Computed values

Calculations on an Au-for-Si substitution (Au_Si) in 3C-SiC (3C polytype, charge 0, spin 3/2, about Td symmetry, nucleus: C with 4 Si at 1.88 to 1.89 Å, 4.78 Å from the atom with the most spin, mean of 12 alike) with r2SCAN on HSE06 geometries (remark: in a test radical the isotropic part was over 25% off the all-electron value) yield an isotropic ¹³C hyperfine coupling constant of 6.25 MHz and an axial component b of the carbon-13 hyperfine tensor (A∥ = a + 2b) of 1.40 MHz.